Computed values

| crystal | symmetry | theory | incompressibility [GPa] |
|---|---|---|---|
| orthorhombic ZrFe<sub>2</sub>Co<sub>2</sub>Si<sub>2</sub> | Pnnm, orthorhombic | r²SCAN | 172 |